UPt3 in P63/mmc, (0001) surface, 7.4 Å film by PBEsol+SOC → surface energy per unit area 1.5 J/m2
GaAlAs2 in P-3m1, (11-20) surface, 11.2 Å film by PBEsol → surface energy per unit area 0.6 J/m2
Mo4Cr in I4/m, (110) surface, 9.7 Å film by PBEsol → surface energy per unit area 3.4 J/m2
orthorhombic IrRu in Pmma, (001)-oriented surface, 14.1 Å film by HSE06 (remark: doubtful: it includes the strain energy of another functional's geometry) → surface energy per unit area 3.1 J/m2
rhombohedral ordered Cd0.25Zn0.75S in R3m, (11-20)-oriented surface, 9.6 Å film by HSE06 → surface energy per unit area 0.4 J/m2
Y4Ru3Ni in I4/mmm, (100) surface, 9.5 Å film by HISS (remark: doubtful: it includes the strain energy of another functional's geometry) → surface energy per unit area 1.7 J/m2
cubic CoRuScZr in F-43m, (110)-oriented surface, 11.2 Å film by BEEF-vdW (remark: doubtful: it includes the strain energy of another functional's geometry) → surface energy per unit area 2.0 J/m2
trirutile zinc tantalate, (100)-oriented surface, 4.7 Å film by PBEsol → surface energy per unit area 1.0 J/m2